Computed values

Within HSE06 ΔSCF on r²SCAN+rVV10 geometries, an N atom (in C2H7NSi; bonded to 2 C and Si) of the adsorbed product of the step N-SiH(NMe2)2* + H → N-SiH(NMe2)* + HNMe2 (earlier: SiH(NMe2)3 binds at N-H and loses NMe2 as HNMe2) on β-Si3N4(0001) termination carrying 6.0 NH2 + 6.0 NH per nm² (coverage 0.67 per nm²) (remark: not checked against measurements; the product may have lower forms) is found to have a N 1s BE shift relative to N coordinated to 2 C and one Si in tris(dimethylamino)silane (TDMAS) vapor of -1.01 eV.